1. (11-20) KSrSb surface (space group #194), film 11.5 angstroms in thickness: WC ionization energy 2.77 eV
2. arsenic(III) selenide (space group #164), two-dimensional structure, 3L: r2SCAN+D3(BJ) ionization energy 5.32 eV
3. K2CuNbSe4 (space group Fddd), (010) surface, 10.0 Å film: DFT-r2SCAN ionization energy 4.77 eV
4. Si (space group P21/m), (010) surface, 3.8 Å film, hydrogen-capped: DFT (LDA) ionization energy 5.70 eV
5. vanadyl difluoride (space group #44), two-dimensional structure, thickness 1 layer: r2SCAN+D3(BJ) ionization energy 7.33 eV
6. (001) copper antimony disulfide surface (space group #15), film 5.3 angstroms in thickness: MS-B86bl ionization energy 4.53 eV; vs measured: CuSbS2 (phase not stated): ionisation energy = 4.98 eV (surface cleaned in vacuo, thermally treated, XPS)
7. (11-20) YTlSeTe surface (space group #187), film 8.4 angstroms in thickness: DFT-PBEsol ionization energy 4.60 eV
8. (110) CaLaCuTe3 surface (space group #11), film 7.7 angstroms in thickness: TASK ionization energy 4.31 eV
9. (100) CsKPdH4 surface (space group #119), film 15.2 angstroms in thickness: DFT-HSE06 ionization energy 5.22 eV
10. (11-20) CuInO3 surface (space group #160), film 6.8 angstroms in thickness: DFT-PBEsol ionization energy 5.85 eV
11. (010) scandium(III) telluride surface (space group #12), film 6.1 angstroms in thickness: DFT (LDA) ionization energy 4.90 eV
12. (100) Cs2NiH4 surface (space group #139), film 12.2 angstroms in thickness: DFT-r2SCAN ionization energy 2.90 eV
13. (010) Pb3SnS4 surface (space group #11), film 4.1 angstroms in thickness: r2SCAN+rVV10 ionization energy 4.89 eV
14. PbMn2Br6 (space group #12), two-dimensional structure, thickness 1 layer: HISS ionization energy 7.77 eV
15. (11-20) Pb4CdS3Se2 surface (space group #160), film 4.2 angstroms in thickness: DFT-HSE06 ionization energy 5.37 eV
16. (010) Ag2SiTe3 surface (space group #36), film 7.6 angstroms in thickness: WC ionization energy 5.15 eV
17. MgCd2Cl6 (space group #12), two-dimensional structure, 3L: DFT (LDA) ionization energy 8.07 eV
18. Zn3Sb2 (space group P-1), (100) surface, 8.4 Å film: DFT-r2SCAN ionization energy 4.58 eV
19. (100) MgCd2Hg2Te5 surface (space group #44), film 9.2 angstroms in thickness: MS-B86bl ionization energy 5.15 eV
20. (100) Cd2Hg3Te5 surface (space group #44), film 9.2 angstroms in thickness: DFT-PBEsol ionization energy 5.03 eV
21. (010) KGeF3 surface (space group #11), film 11.2 angstroms in thickness: DFT-r2SCAN ionization energy 6.09 eV
22. Bi3InSb2Te9, V_Te (q = 0) defect (site 7 of 9) in a sheet, 30-site supercell: MS1 ionization energy 4.83 eV
23. Hf3Ti2S5Se5 (space group #8), two-dimensional structure, 2L: optB88-vdW ionization energy 5.84 eV
24. (010) Sc2GaAlN4 surface (space group #12), film 4.6 angstroms in thickness: DFT-PBEsol ionization energy 3.94 eV